* HfSe2SnTe2 in P-6m2, pressurized to 3 GPa: MS2 mean density of states in a window of roughly ±0.2 eV centred on E_F 0.362 states/eV per atom
* AuH4La in Cmmm, pressurized to 4.5 GPa: PBE mean density of states in a window of roughly ±0.2 eV centred on E_F 0.091 states/eV per atom